Computed values

r2SCAN+rVV10 run on cubic Sc2ZnSe4 in Fd-3m, No. 227 finished: density = 4.76 g cm⁻³, cohesive energy of the solid = 4.62 eV per atom
r2SCAN+rVV10 run on monoclinic Nb2TaTe5 in C2/m, No. 12 finished: density = 7.74 g cm⁻³, energy relative to the most stable decomposition products = 23 meV/atom, cohesive energy of the solid = 4.79 eV per atom, DOS at the Fermi level = 0.48 per eV per atom
r2SCAN run on tetragonal Pd2NiCo in P4/mmm, No. 123 finished: density = 10.57 g cm⁻³, energy relative to the most stable decomposition products = 74 meV/atom, cohesive energy of the solid = 4.35 eV per atom, DOS at the Fermi level = 1.20 per eV per atom
PBEsol run on tetragonal Pd6Ni2Te in I4/mmm, No. 139 finished: density = 11.04 g cm⁻³, DOS at the Fermi level = 1.24 per eV per atom
r2SCAN run on Re3Fe2B in P63/mmc finished: density = 14.98 g cm⁻³, cohesive energy of the solid = 6.25 eV per atom, DOS at the Fermi level = 0.594 per eV per atom
r2SCAN run on orthorhombic NiCoAs in Cmcm, No. 63 finished: density = 8.76 g cm⁻³, cohesive energy of the solid = 4.10 eV per atom, DOS at the Fermi level = 0.469 per eV per atom
r2SCAN run on Zr3TaOs3Si2 in P-62m finished: density = 11.75 g cm⁻³, cohesive energy of the solid = 7.24 eV per atom, DOS at the Fermi level = 0.622 per eV per atom
r2SCAN run on orthorhombic Ti2ZrC in Pmmn, No. 59 finished: density = 5.29 g cm⁻³, energy relative to the most stable decomposition products = 55 meV/atom, cohesive energy of the solid = 6.18 eV per atom, DOS at the Fermi level = 0.64 per eV per atom
r2SCAN run on V5Mn4C2 in I4/mmm finished: density = 6.43 g cm⁻³, energy relative to the most stable decomposition products = 36 meV/atom, cohesive energy of the solid = 5.02 eV per atom, DOS at the Fermi level = 0.45 per eV per atom
r2SCAN+rVV10 run on rhombohedral Mn2SBr2 in R3m, No. 160 finished: density = 4.49 g cm⁻³, cohesive energy of the solid = 3.75 eV per atom
r2SCAN+rVV10 run on orthorhombic Sn3Se5 in Pnma, No. 62 finished: density = 5.61 g cm⁻³, energy relative to the most stable decomposition products = 31 meV/atom, cohesive energy of the solid = 3.41 eV per atom, DOS at the Fermi level = 0.10 per eV per atom
r2SCAN+U run on tetragonal MnTeO4 in I41md, No. 109 finished: density = 5.81 g cm⁻³, energy relative to the most stable decomposition products = 69 meV/atom, DOS at the Fermi level = 0.21 per eV per atom